[GW (G₀W₀@PBE)] CaC2 (I4/mmm), at 2 GPa: computed minimum direct energy gap = 4.029 eV
[HSE06 hybrid DFT] wurtzite ZnO, biaxial ε_∥ = -2.4%, (101̄0) plane: computed minimum direct energy gap = 2.482 eV, hole effective mass m_h* harmonically averaged over directions = 0.742 m₀, elastic strain energy = 8.900 meV per atom, mean in-plane stress (negative in compression) = -4.671 GPa [experiment: unstrained ZnO (P63mc): band gap = 3.2 eV (bulk); unstrained ZnO (wurtzite, P63mc): hole mass = 0.59 m_e (single value)]